We ran derived from the RPA on formation and cohesion (on r²SCAN's orbitals) on BaLaYHfO6 (P2_1, no. 4) and found that its E_form(RPA) normalised by the number of O atoms is -6.16 eV.

When SrLa3Y3HfO12 (P1, no. 1) is calculated with derived from the RPA on formation and cohesion (on r²SCAN's orbitals), the E_form(RPA) normalised by the number of O atoms is -6.19 eV.